ωB97M-V/SMD//B3LYP-D4 run on Ge–H bond of the SiGe model cluster Ge(SiH3)3–H oxidized by aqueous H2O2 in the presence of HF, 3 more explicit waters, c(etchant) = 1 mol/L, etchant preassembled, oxidation in one step (remark: this method missed its lab check; probably too high, as this functional overestimates saddles with a long O-O bond) finished: electronic energy of the transition state relative to the separated reactants (Ge-O forms, H-O forms, Ge-H breaks, O-O breaks and H transfer) = 106.4 kJ/mol
ωB97M-V/SMD//B3LYP-D4 run on Ge-H bond of GeH3-H oxidized by aqueous H2O2 in the presence of F⁻, 3 more explicit waters, c(etchant) = 1 mol/L, etchant preassembled, oxidation in one step (remark: this method missed its lab check; probably too high, as this functional overestimates saddles with a long O-O bond) finished: electronic energy of the transition state relative to the separated reactants (Ge-O forms, H-O forms, Ge-H breaks, O-O breaks and H transfer) = 134.6 kJ/mol